Simulation summary

At the harmonic transition-state theory on optB88-vdW//rev-vdW-DF2 level, the reaction Zn(C2H5)* → Zn* + C2H5* on Ru(0001) (remark: the same calculation in rev-vdW-DF2 missed its lab check on barriers) shows a log10 k_f(200 °C) in s⁻¹ of 8.1, a log10 k_f(300 °C) in s⁻¹ of 8.8, a log10 k_f(400 °C) in s⁻¹ of 9.3 and a log10 of the backward rate constant in site⁻¹ s⁻¹ at 300 °C and unit coverages of 7.1.
According to harmonic transition-state theory on r2SCAN+rVV10//rev-vdW-DF2, the reaction CH3CH2OH* + I* → CH3CH2O* + HI* on Mo(110) (remark: the same calculation in rev-vdW-DF2 missed its lab check on barriers) has a log10 of the forward rate coefficient in s⁻¹ per surface site at 200 °C, for unit coverages of the reactants of 0.2, a log10 of the forward rate coefficient in s⁻¹ per surface site at 300 °C, for unit coverages of the reactants of 2.3, a log10 of the forward rate coefficient in s⁻¹ per surface site at 400 °C, for unit coverages of the reactants of 3.9 and a log10 of the backward rate constant in site⁻¹ s⁻¹ at 300 °C and unit coverages of 9.4.